Computed values

Formula  Symmetry  Functional  Result
AlAgI$_{4}$  #82  r²SCAN+rVV10  density of states effective mass for electrons 0.36 m_0; electron effective density of states (Nc) at 300 K 5.3e+18 cm^-3; ΔE to next CB 0.68 eV; hole effective mass 1.8 m_0; m*$_{DOS}$,h 4.4 m_0; effective density of states in the valence band at 300 K 2.3e+20 cm^-3
SrCdB2O5  C2/c  DFT-r2SCAN  density of states effective mass for electrons 0.49 m_0; electron effective density of states (Nc) at 300 K 8.7e+18 cm^-3; ΔE to next CB 0.88 eV; hole effective mass 5.7 m_0; m*$_{DOS}$,h 9.0 m_0; effective density of states in the valence band at 300 K 6.8e+20 cm^-3
NbK$_{2}$Cl$_{4}$F$_{2}$  #12  r²SCAN+rVV10  density of states effective mass for electrons 8.9 m_0; electron effective density of states (Nc) at 300 K 6.6e+20 cm^-3; energy separation to the next conduction band of the same spin 0.00 eV; m*$_{DOS}$,h 21 m_0; effective density of states in the valence band at 300 K 2.4e+21 cm^-3; valence-band separation E$_{v1}$ − E$_{v2}$ within the VBM spin channel 2.24 eV
CoRbCsCl$_{4}$  #11  r²SCAN+U+rVV10  density of states effective mass for electrons 16 m_0; electron effective density of states (Nc) at 300 K 1.7e+21 cm^-3; energy separation to the next conduction band of the same spin 0.02 eV; hole effective mass 13 m_0; m*$_{DOS}$,h 10 m_0; effective density of states in the valence band at 300 K 8.4e+20 cm^-3